Computed values

compound	space group	method	bulk modulus [GPa]
In₃Ga₂P₅	I-4m2	r2SCAN+rVV10	77